Relaxed structures from a DFT study of Si on C's site at the perfect 60° dislocation in C (Fd-3m)

They can include metastable forms and reference structures, such as a clean host or a free molecule. Learned potentials proposed many of the starting structures, and made any amorphous part.

The defect in the dipole's cell (C575Si), relaxed in r2SCAN:
576
Lattice="12.0139 -12.4428 -0.6618 14.2418 12.4428 0.4701 0 0 10.0687" pbc="T T T"
C 15.654 -0.273 -0.054
C 16.998 0.288 -0.065
C 12.982 -10.642 0.023
C 14.51 -10.135 0.041
C 10.177 -2.405 0.029
C 14.487 -2.357 0.023
C 11.553 -1.853 -0.009
C 15.908 -1.812 0.027
C 10.153 -10.103 0.056
C 10.253 -8.562 0.095
C 14.616 -8.584 0.074
C 11.711 -8.051 0.079
C 16.134 -8.089 0.107
C 11.744 -6.509 0.09
C 16.151 -6.506 0.113
C 8.887 -6.011 0.146
C 13.195 -5.989 0.081
C 8.873 -4.509 0.13
C 13.16 -4.438 0.065
C 17.614 -4.365 0.137
C 10.269 -3.951 0.08
C 14.598 -3.909 0.065
C 7.423 -2.12 0.141
C 7.454 -6.492 0.219
C 17.643 -5.975 0.154
C 19.117 -3.784 0.184
C 19.051 -2.161 0.165
C 7.206 -0.682 0.198
C 6.02 -4.042 0.325
C 20.823 -1.67 0.314
C 4.586 -4.468 0.394
C 6.043 -2.587 0.359
C 25.504 -0.262 0.428
C 21.175 -0.135 0.372
C 22.692 0.305 0.432
C 3.331 -1.865 0.521
C 22.936 1.857 0.541
C 3.572 -0.314 0.63
C 0.764 0.255 0.634
C 5.084 0.118 0.694
C 20.228 2.567 0.726
C 20.239 4.034 0.741
C 21.675 4.461 0.669
C 5.441 1.659 0.754
C 18.81 6.49 0.844
C 7.2 2.147 0.905
C 7.139 3.774 0.884
C 8.641 4.353 0.931
C 17.38 4.523 0.942
C 8.614 5.965 0.913
C 17.366 6.02 0.928
C 19.089 0.632 1.03
C 10.33 1.779 1.046
C 11.755 2.332 1.048
C 11.65 3.891 1.003
C 15.985 3.938 0.984
C 13.091 4.423 1.002
C 13.061 5.977 0.985
C 10.106 6.495 0.953
C 14.513 6.499 0.975
C 14.549 8.043 0.984
C 10.125 8.079 0.959
C 11.645 8.575 0.991
C 16.009 8.558 0.967
C 11.755 10.127 1.023
C 16.113 10.098 1.006
C 13.284 10.635 1.041
C 9.233 -0.342 1.146
C 10.585 0.22 1.133
C 14.675 1.837 1.096
C 18.884 2.038 1.113
C 16.047 2.376 1.055
C 13.509 -0.272 1.187
C 17.872 -0.143 1.235
C 14.898 0.269 1.176
C 10.818 -10.629 1.292
C 12.305 -10.116 1.293
C 12.414 -8.57 1.326
C 13.9 -8.058 1.333
C 13.929 -6.503 1.342
C 10.998 -4.456 1.34
C 15.368 -4.414 1.342
C 12.414 -3.922 1.315
C 12.309 -2.368 1.27
C 16.732 -2.296 1.327
C 9.447 -1.922 1.285
C 13.712 -1.833 1.256
C 9.564 -8.036 1.376
C 9.595 -6.516 1.389
C 18.393 -6.505 1.439
C 11.026 -5.994 1.356
C 15.405 -5.984 1.358
C 8.167 -4.051 1.417
C 16.836 -3.862 1.366
C 8.13 -2.584 1.359
C 18.213 -1.683 1.354
C 6.733 -6.004 1.52
C 6.738 -4.528 1.532
C 19.876 -4.32 1.476
C 21.409 -3.825 1.546
C 21.492 -2.253 1.579
C 23.091 -1.777 1.627
C 20.534 0.499 1.619
C 3.891 -3.938 1.691
C 3.961 -2.423 1.739
C 5.365 -2.011 1.702
C 23.333 -0.235 1.679
C 24.849 0.266 1.701
C 22.298 2.409 1.842
C 7.131 -0.623 1.897
C 5.663 -0.497 1.935
C 1.422 -0.274 1.884
C 2.945 0.226 1.91
C 20.885 1.987 1.881
C 22.366 3.93 1.888
C 3.178 1.768 1.96
C 4.772 2.238 2.009
C 4.852 3.813 2.04
C 6.381 4.309 2.109
C 19.524 4.51 2.055
C 19.527 5.991 2.063
C 7.864 6.495 2.146
C 8.036 1.68 2.227
C 9.418 3.85 2.22
C 18.109 4.007 2.189
C 10.885 4.401 2.243
C 15.254 4.445 2.243
C 10.852 5.974 2.226
C 15.229 5.988 2.226
C 12.328 6.493 2.24
C 16.658 6.524 2.195
C 12.36 8.049 2.249
C 16.693 8.036 2.206
C 8.34 0.149 2.303
C 12.526 1.814 2.337
C 16.824 1.887 2.326
C 9.516 2.281 2.261
C 13.925 2.351 2.324
C 18.163 2.485 2.308
C 13.835 3.909 2.27
C 13.849 8.562 2.254
C 13.962 10.11 2.288
C 15.453 10.623 2.289
C 11.344 -0.292 2.427
C 12.732 0.251 2.414
C 12.983 -10.641 2.539
C 14.495 -2.343 2.54
C 11.553 -1.854 2.514
C 15.928 -1.792 2.546
C 15.707 -0.237 2.472
C 17.101 0.341 2.462
C 10.156 -10.103 2.571
C 14.508 -10.133 2.558
C 10.255 -8.56 2.611
C 14.615 -8.583 2.591
C 11.713 -8.05 2.596
C 16.134 -8.088 2.624
C 11.746 -6.507 2.606
C 16.151 -6.505 2.631
C 13.197 -5.986 2.598
C 13.163 -4.433 2.582
C 10.269 -3.954 2.603
C 14.603 -3.902 2.582
C 10.179 -2.407 2.551
C 7.385 -2.043 2.571
C 7.452 -6.499 2.738
C 8.887 -6.016 2.672
C 17.643 -5.975 2.671
C 8.874 -4.517 2.658
C 17.614 -4.365 2.654
C 19.116 -3.784 2.7
C 19.055 -2.158 2.682
C 6.021 -4.025 2.837
C 20.8 -1.673 2.83
C 4.587 -4.461 2.908
C 6.04 -2.551 2.86
C 25.508 -0.262 2.945
C 21.108 -0.134 2.882
C 22.68 0.31 2.942
C 3.339 -1.866 3.045
C 22.939 1.859 3.056
C 3.598 -0.32 3.163
C 5.184 0.119 3.232
C 0.762 0.256 3.151
C 20.227 2.542 3.245
C 21.676 4.455 3.188
C 5.474 1.661 3.277
C 20.242 4.017 3.259
C 7.195 2.141 3.423
C 7.141 3.773 3.404
C 8.641 4.353 3.449
C 17.381 4.515 3.442
C 8.614 5.964 3.431
C 17.37 6.014 3.426
C 18.809 6.493 3.357
C 11.648 3.889 3.521
C 15.985 3.944 3.497
C 13.09 4.422 3.52
C 13.06 5.977 3.502
C 10.106 6.495 3.471
C 14.512 6.499 3.492
C 14.549 8.044 3.502
C 10.126 8.077 3.477
C 11.646 8.574 3.508
C 16.009 8.558 3.486
C 11.758 10.125 3.54
C 16.116 10.099 3.528
C 10.537 0.219 3.639
C 10.318 1.775 3.562
C 14.693 1.841 3.594
C 18.874 2.038 3.563
C 11.749 2.328 3.566
C 16.069 2.393 3.556
C 13.286 10.634 3.558
C 9.144 -0.363 3.655
C 13.514 -0.266 3.694
C 14.902 0.278 3.682
C 10.822 -10.628 3.808
C 12.308 -10.116 3.809
C 12.415 -8.569 3.844
C 12.417 -3.92 3.833
C 12.312 -2.366 3.786
C 16.735 -2.294 3.844
C 9.427 -1.907 3.793
C 13.716 -1.828 3.772
C 17.914 -0.161 3.805
C 13.901 -8.058 3.85
C 9.569 -8.035 3.893
C 9.599 -6.519 3.906
C 13.93 -6.502 3.859
C 11.028 -5.994 3.873
C 15.405 -5.984 3.875
C 11.001 -4.455 3.857
C 15.369 -4.412 3.859
C 8.149 -4.013 3.919
C 16.836 -3.861 3.883
C 8.094 -2.5 3.86
C 18.218 -1.692 3.878
C 18.393 -6.504 3.956
C 6.734 -5.997 4.032
C 6.735 -4.518 4.043
C 19.876 -4.319 3.993
C 21.409 -3.824 4.062
C 21.494 -2.251 4.093
C 23.092 -1.777 4.14
C 3.899 -3.936 4.208
C 5.409 -2.004 4.227
C 23.332 -0.235 4.191
C 24.851 0.267 4.214
C 20.607 0.488 4.167
C 19.131 0.612 4.207
C 3.982 -2.417 4.26
C 1.419 -0.272 4.396
C 2.935 0.227 4.419
C 20.907 2.004 4.396
C 22.312 2.417 4.356
C 22.375 3.935 4.404
C 5.76 -0.531 4.513
C 3.177 1.769 4.472
C 4.773 2.242 4.523
C 4.852 3.815 4.556
C 6.381 4.311 4.626
C 19.524 4.524 4.561
C 19.528 5.999 4.574
C 18.13 2.581 4.741
C 9.415 3.846 4.738
C 18.091 4.049 4.68
C 10.851 5.973 4.743
C 15.231 5.987 4.742
C 7.864 6.496 4.664
C 16.664 6.513 4.707
C 16.698 8.033 4.72
C 8.034 1.658 4.756
C 12.532 1.815 4.848
C 16.808 1.913 4.819
C 9.513 2.273 4.779
C 13.938 2.354 4.834
C 13.838 3.91 4.786
C 10.884 4.4 4.76
C 15.256 4.446 4.76
C 12.327 6.493 4.758
C 12.36 8.049 4.766
C 13.848 8.562 4.771
C 13.961 10.11 4.804
C 15.449 10.625 4.804
C 11.344 -0.292 4.935
C 8.393 0.106 4.891
C 12.735 0.254 4.92
C 11.554 -1.852 5.026
C 15.668 -0.231 4.973
C 17.023 0.332 4.96
C 12.984 -10.641 5.057
C 10.162 -10.102 5.087
C 14.511 -10.135 5.076
C 10.258 -8.56 5.128
C 14.616 -8.583 5.109
C 16.134 -8.088 5.142
C 11.714 -8.049 5.113
C 11.747 -6.506 5.124
C 16.152 -6.505 5.148
C 13.197 -5.985 5.115
C 13.163 -4.432 5.099
C 10.269 -3.95 5.114
C 14.603 -3.901 5.099
C 10.178 -2.404 5.064
C 14.494 -2.343 5.056
C 15.921 -1.79 5.059
C 8.888 -6.009 5.179
C 17.643 -5.974 5.188
C 8.874 -4.508 5.164
C 17.615 -4.363 5.171
C 19.118 -3.783 5.218
C 19.054 -2.159 5.197
C 7.423 -2.121 5.175
C 7.206 -0.682 5.231
C 7.455 -6.49 5.251
C 20.827 -1.668 5.346
C 4.585 -4.47 5.426
C 6.019 -4.043 5.359
C 6.042 -2.588 5.392
C 21.188 -0.127 5.404
C 25.507 -0.262 5.464
C 22.702 0.307 5.466
C 3.331 -1.864 5.555
C 22.951 1.86 5.568
C 3.572 -0.314 5.664
C 5.083 0.118 5.729
C 0.765 0.256 5.67
C 20.231 2.583 5.726
C 21.681 4.467 5.699
C 5.441 1.659 5.789
C 20.248 4.04 5.764
C 19.059 0.675 5.898
C 7.199 2.148 5.939
C 18.841 2.119 5.931
C 7.139 3.774 5.918
C 8.614 5.964 5.948
C 17.372 6.01 5.947
C 18.808 6.488 5.874
C 11.649 3.891 6.037
C 15.987 3.944 6.018
C 8.641 4.353 5.966
C 13.09 4.424 6.035
C 17.384 4.508 5.963
C 13.06 5.978 6.018
C 10.106 6.495 5.988
C 14.511 6.5 6.008
C 14.549 8.045 6.018
C 10.126 8.078 5.994
C 11.646 8.574 6.026
C 16.008 8.561 5.999
C 16.113 10.099 6.039
C 10.328 1.779 6.079
C 14.694 1.842 6.109
C 11.753 2.332 6.08
C 16.072 2.395 6.07
C 11.756 10.126 6.058
C 13.285 10.635 6.076
C 9.232 -0.342 6.18
C 13.512 -0.266 6.217
C 17.866 -0.114 6.248
C 10.584 0.221 6.166
C 14.902 0.281 6.201
C 10.82 -10.628 6.326
C 12.307 -10.116 6.328
C 12.416 -3.919 6.349
C 12.311 -2.365 6.304
C 9.447 -1.921 6.319
C 13.716 -1.827 6.289
C 12.415 -8.569 6.361
C 13.901 -8.057 6.368
C 9.567 -8.034 6.408
C 9.597 -6.514 6.422
C 13.93 -6.501 6.376
C 11.028 -5.993 6.389
C 15.406 -5.982 6.392
C 11 -4.454 6.373
C 15.37 -4.409 6.376
C 16.839 -3.856 6.399
C 8.13 -2.584 6.393
C 16.738 -2.284 6.359
C 18.22 -1.667 6.382
C 18.393 -6.505 6.473
C 19.876 -4.32 6.51
C 8.168 -4.05 6.45
C 6.735 -6.002 6.552
C 6.739 -4.527 6.565
C 21.409 -3.824 6.579
C 21.491 -2.251 6.612
C 20.518 0.525 6.612
C 3.892 -3.937 6.722
C 5.365 -2.011 6.736
C 23.091 -1.776 6.662
C 23.335 -0.234 6.713
C 24.851 0.267 6.736
C 3.961 -2.422 6.772
C 7.131 -0.623 6.931
C 1.422 -0.273 6.92
C 2.945 0.226 6.944
C 20.897 2 6.875
C 22.309 2.412 6.852
C 22.373 3.934 6.915
C 5.664 -0.496 6.968
C 3.178 1.768 6.995
C 4.772 2.239 7.044
C 4.852 3.813 7.075
C 6.381 4.309 7.144
C 19.53 4.514 7.078
C 19.53 5.994 7.093
C 18.168 2.494 7.215
C 18.113 4.014 7.199
C 7.864 6.495 7.181
C 16.657 6.53 7.215
C 16.692 8.039 7.232
C 8.34 0.149 7.337
C 8.036 1.68 7.261
C 16.825 1.894 7.333
C 9.516 2.282 7.295
C 13.925 2.354 7.344
C 9.418 3.85 7.255
C 13.834 3.911 7.301
C 10.885 4.402 7.277
C 15.252 4.448 7.276
C 10.852 5.974 7.26
C 15.229 5.99 7.258
C 12.328 6.493 7.275
C 12.361 8.049 7.283
C 13.849 8.562 7.288
C 13.962 10.11 7.323
C 15.453 10.623 7.323
C 12.731 0.252 7.444
C 12.525 1.816 7.362
C 11.554 -1.854 7.547
C 11.344 -0.292 7.459
C 15.706 -0.233 7.496
C 17.098 0.348 7.478
C 12.982 -10.641 7.574
C 10.152 -10.103 7.603
C 14.508 -10.133 7.593
C 10.253 -8.56 7.645
C 14.615 -8.583 7.626
C 11.712 -8.05 7.63
C 11.746 -6.507 7.641
C 13.197 -5.986 7.632
C 13.163 -4.432 7.616
C 10.27 -3.953 7.637
C 14.604 -3.901 7.615
C 10.179 -2.406 7.585
C 14.496 -2.341 7.573
C 7.386 -2.041 7.605
C 15.929 -1.789 7.577
C 16.134 -8.087 7.659
C 16.151 -6.505 7.664
C 8.889 -6.014 7.705
C 17.643 -5.974 7.705
C 8.875 -4.516 7.691
C 17.614 -4.363 7.687
C 19.116 -3.782 7.732
C 19.058 -2.152 7.714
C 7.456 -6.496 7.77
C 4.589 -4.458 7.94
C 6.023 -4.022 7.87
C 6.041 -2.549 7.894
C 20.793 -1.668 7.857
C 21.091 -0.126 7.899
C 25.507 -0.261 7.981
C 22.672 0.314 7.967
C 3.339 -1.866 8.079
C 22.932 1.859 8.082
C 3.598 -0.32 8.198
C 0.761 0.255 8.186
C 20.281 2.531 8.207
C 21.68 4.458 8.217
C 5.184 0.119 8.266
C 5.474 1.661 8.311
C 18.983 1.952 8.341
C 20.252 4.015 8.276
C 7.141 3.773 8.438
C 17.364 6.034 8.44
C 18.812 6.499 8.386
C 7.196 2.142 8.457
C 15.983 3.948 8.53
C 8.641 4.353 8.483
C 17.375 4.549 8.453
C 8.614 5.964 8.466
C 13.06 5.977 8.536
C 10.106 6.495 8.505
C 14.512 6.5 8.526
C 14.55 8.044 8.536
C 10.126 8.078 8.511
C 11.646 8.574 8.543
C 16.01 8.558 8.519
C 10.319 1.776 8.594
C 14.672 1.841 8.608
C 11.751 2.328 8.598
C 16.044 2.382 8.574
C 11.648 3.889 8.555
C 13.09 4.422 8.553
C 11.757 10.126 8.575
C 16.116 10.098 8.562
C 13.285 10.634 8.593
C 9.145 -0.362 8.689
C 13.511 -0.27 8.725
C 10.539 0.22 8.672
C 14.897 0.27 8.709
C 10.815 -10.628 8.842
C 12.304 -10.117 8.844
C 12.311 -2.368 8.82
C 9.428 -1.905 8.827
C 13.713 -1.832 8.805
C 17.9 -0.167 8.829
C 12.413 -8.57 8.878
C 13.9 -8.058 8.885
C 9.565 -8.038 8.928
C 9.597 -6.521 8.941
C 13.929 -6.503 8.893
C 11.027 -5.996 8.907
C 15.405 -5.985 8.909
C 11 -4.457 8.891
C 15.367 -4.414 8.893
C 12.416 -3.922 8.866
C 16.835 -3.863 8.916
C 8.096 -2.497 8.894
C 16.732 -2.298 8.878
C 18.216 -1.694 8.911
C 18.393 -6.504 8.99
C 19.876 -4.318 9.026
C 8.151 -4.009 8.953
C 6.743 -5.986 9.065
C 6.74 -4.512 9.077
C 21.408 -3.822 9.095
C 21.49 -2.247 9.125
C 19.124 0.614 9.093
C 3.9 -3.937 9.242
C 23.087 -1.775 9.173
C 23.322 -0.233 9.222
C 24.845 0.268 9.247
C 20.587 0.48 9.199
C 3.982 -2.417 9.295
C 5.409 -2.003 9.261
C 1.418 -0.273 9.431
C 20.896 1.993 9.417
C 22.302 2.412 9.392
C 22.368 3.931 9.439
C 5.76 -0.531 9.547
C 2.935 0.226 9.453
C 3.176 1.769 9.506
C 4.773 2.242 9.557
C 4.852 3.815 9.59
C 19.539 4.549 9.592
C 19.547 6.016 9.605
Si 18.167 2.514 9.744
C 18.091 4.196 9.697
C 6.381 4.311 9.66
C 7.864 6.496 9.698
C 16.662 6.516 9.741
C 8.036 1.658 9.79
C 9.514 2.273 9.813
C 9.416 3.846 9.772
C 13.837 3.909 9.82
C 10.884 4.399 9.794
C 15.256 4.445 9.794
C 10.851 5.973 9.778
C 15.232 5.987 9.777
C 12.328 6.493 9.792
C 12.36 8.049 9.8
C 16.698 8.034 9.755
C 13.848 8.562 9.806
C 13.96 10.11 9.839
C 15.449 10.623 9.839
C 8.394 0.106 9.926
C 12.531 1.815 9.882
C 16.654 1.806 9.867
C 13.933 2.353 9.868
C 11.345 -0.293 9.97
C 12.735 0.252 9.955
